Simulation summary

| compound | symmetry | system | functional | result |
|---|---|---|---|---|
| rock-salt ZrN | Fm-3m | (001) surface, 6.9 Å film | PBE | surface energy 1.38 J/m2 |
| La3AgGeS7 | P63 | - | SCAN | volume 23.3 Å³/atom |